Calculated properties

[DFT-PBEsol] intermetallic CoPd2 in C2/m, ferromagnetic (010) planes stacked antiferromagnetically: DOS within ~0.4 eV of EF = 1.308 states/eV per atom, largest local magnetic moment (spin contribution) = 2.041 Bohr magnetons, total energy with respect to the ferromagnetically initialised solution = 174.8 meV per Co atom
[optPBE-vdW] Co7NiGe4 in C2/m: DOS within ~0.4 eV of EF = 1.117 states/eV per atom, spin polarisation in the vicinity of the Fermi level = -21.11 %, largest local magnetic moment (spin contribution) = 0.938 Bohr magnetons
[HISS] intermetallic CoPdAu2In in P3m1, uniaxial strain ∥ [0001]: +2%: DOS within ~0.4 eV of EF = 0.331 states/eV per atom, largest local magnetic moment (spin contribution) = 2.058 Bohr magnetons, E(ε) − E(0) = 3.179 meV per atom, longitudinal stress in uniaxial tension (+) or compression (−) = 1.941 GPa
[HSE12] BaCaMn8As4 in P2/m: DOS within ~0.4 eV of EF = 0.194 states/eV per atom, spin polarisation in the vicinity of the Fermi level = -29.46 %, largest local magnetic moment (spin contribution) = 4.282 Bohr magnetons
[MS-B86bl] intermetallic Ni6CuAgGa4 in I4/mmm: DOS within ~0.4 eV of EF = 0.498 states/eV per atom
[DFT-r2SCAN] CsUTiTe5 in Pmma, +0.8% biaxial strain in the (001) plane: DOS within ~0.4 eV of EF = 0.528 states/eV per atom, spin polarisation in the vicinity of the Fermi level = 44.42 %, largest local magnetic moment (spin contribution) = 2.268 Bohr magnetons, ⟨σ∥⟩ (tension positive) = 0.392 GPa
[LDA (VWN)] intermetallic Nb15In in Pm-3m: DOS within ~0.4 eV of EF = 1.128 states/eV per atom
[rVV10] rhodium manganese nickel selenide (RhMnNi2Se8) in C2/m, P = 4 GPa (remark: not the ground state): DOS within ~0.4 eV of EF = 0.472 states/eV per atom, spin polarisation in the vicinity of the Fermi level = -10.70 %, largest local magnetic moment (spin contribution) = 2.720 Bohr magnetons
[HISS] titanium indium carbide (TiIn3C3) in P6_3/mmc (remark: doubtful: a missing or small moment may come from starting with too little spin, or none): DOS within ~0.4 eV of EF = 0.320 states/eV per atom
[MS-PBEl] ZrSn3Se6Te2 in P3m1: DOS within ~0.4 eV of EF = 0.215 states/eV per atom
[DFT-HSE06] niobium silicide (Nb5Si3) in I4/mcm, uniaxial strain ∥ [100]: +1.5%: DOS within ~0.4 eV of EF = 0.330 states/eV per atom, E(ε) − E(0) = 3.968 meV per atom, longitudinal stress in uniaxial tension (+) or compression (−) = 5.272 GPa
[DFT (LDA)] Ni2SbAsO8 in Imm2: DOS within ~0.4 eV of EF = 0.330 states/eV per atom, spin polarisation in the vicinity of the Fermi level = -13.52 %, largest local magnetic moment (spin contribution) = 0.755 Bohr magnetons
[DFT-PBEsol] manganese iron gallium sulfide (Mn2Fe3GaS8) in R-3m: DOS within ~0.4 eV of EF = 0.799 states/eV per atom, spin polarisation in the vicinity of the Fermi level = 37.88 %, GH = 34.96 GPa, VRH Young's modulus = 92.18 GPa, elastic stiffness c11 = 129.3 GPa, elastic stiffness c12 = 59.43 GPa
[DFT (LDA)] anticotunnite Mg2Ge: DOS within ~0.4 eV of EF = 0.203 states/eV per atom, relative energy vs. the Fm-3m polymorph = 46.53 meV per atom
[r²SCAN+rVV10] NbVS2Se2 in P-3m1, FM ordering: DOS within ~0.4 eV of EF = 0.545 states/eV per atom, spin polarisation in the vicinity of the Fermi level = 40.54 %, largest local magnetic moment (spin contribution) = 1.309 Bohr magnetons
[DFT-PBEsol] Ti4BC in Imma, P = 16 GPa: DOS within ~0.4 eV of EF = 0.681 states/eV per atom
[DFT-r2SCAN] intermetallic NiTi in P31m, P = 2 GPa: DOS within ~0.4 eV of EF = 0.914 states/eV per atom, spin polarisation in the vicinity of the Fermi level = 21.71 %, largest local magnetic moment (spin contribution) = 0.366 Bohr magnetons
[DFT-PBEsol] intermetallic Ti3Pd13 in P-6m2, using the Ti3Ni13 cell parameters: DOS within ~0.4 eV of EF = 0.639 states/eV per atom
[DFT-r2SCAN] MnOsCo6Ga4 in I4/mmm (remark: doubtful): DOS within ~0.4 eV of EF = 0.751 states/eV per atom, spin polarisation in the vicinity of the Fermi level = -7.85 %, largest local magnetic moment (spin contribution) = 3.136 Bohr magnetons
[BEEF-vdW] vanadium iron carbide (VFe2C) in Pna2_1, uniaxial strain ∥ [100]: -2.25%: DOS within ~0.4 eV of EF = 0.895 states/eV per atom, spin polarisation in the vicinity of the Fermi level = -21.51 %, largest local magnetic moment (spin contribution) = 1.111 Bohr magnetons
[DFT-HSE06] Nb2SSeTe2 in P3m1, P3m1 order with 10% unlike pairs: DOS within ~0.4 eV of EF = 0.605 states/eV per atom
[OFR2] Co2AlSi in Fm-3m, no spin: DOS within ~0.4 eV of EF = 0.771 states/eV per atom, total energy with respect to the ferromagnetically initialised solution = 88.04 meV per Co atom
[DFT-PBEsol] intermetallic CaIr2In9 in P6/mmm, using the BaIr2In9 cell parameters: DOS within ~0.4 eV of EF = 0.325 states/eV per atom
[HSE06+D3(BJ)] gallium arsenide (GaAs5) in Cc, P = 6 GPa: DOS within ~0.4 eV of EF = 0.256 states/eV per atom
[DFT (LDA)] Sc6TeS4 in C2/m: DOS within ~0.4 eV of EF = 0.616 states/eV per atom
[mBEEF] Ca3Cu3Ga6Sn2Si in C2, P = 3 GPa: DOS within ~0.4 eV of EF = 0.225 states/eV per atom
[DFT-r2SCAN] strontium manganese nitride (SrMn2N3) in Cmcm, under biaxial strain of -0.75% in the (010) plane: DOS within ~0.4 eV of EF = 0.554 states/eV per atom, E(ε) − E(0) = 1.327 meV per atom, ⟨σ∥⟩ (tension positive) = -1.310 GPa
[DFT-r2SCAN] intermetallic Ba6Zn2GaIn3 in Immm: DOS within ~0.4 eV of EF = 0.721 states/eV per atom
[DFT-PBEsol] intermetallic V3FeCo4 in I4/mmm, P = 2.5 GPa: DOS within ~0.4 eV of EF = 1.106 states/eV per atom, largest local magnetic moment (spin contribution) = 1.149 Bohr magnetons
[WC] Ge7Si2C3 in P3m1: DOS within ~0.4 eV of EF = 0.173 states/eV per atom
[DFT-HSE06] silver copper tin telluride (AgCuSnTe3) in P2_1/m, uniaxial strain ∥ [100]: -1.6%: DOS within ~0.4 eV of EF = 0.356 states/eV per atom
[DFT-PBEsol] molybdenum zinc oxide (Mo2ZnO4) in Fd-3m: DOS within ~0.4 eV of EF = 0.490 states/eV per atom